Q: What does r²SCAN give for a (017)-oriented surface of niobium boride Nb3B4 (#71)?
A: The vacuum work function is 4.06 eV.
Experimentally, Nb3B4 (Immm) has a work function of 3.89 eV (298 K).

Task: estimate the r²SCAN result for a (01-12)-oriented surface of Cr2Mn3Ga intermetallic (#164).
Answer: vacuum work function 4.48 eV